First-principles data

r²SCAN+rVV10 run on coincidence interface of B20 CoSi(001) with N-terminated TiN(111), 6:15 lattice match, 0° rotation, strains of 1.5% and -2.4% in TiN (remark: not checked against measurements; an idealized interface; the interface was relaxed in a higher electronic state; its electronic or magnetic state is unsure) finished: work of cleaving inside the CoSi, leaving its interfacial layer attached = 3.92 J/m²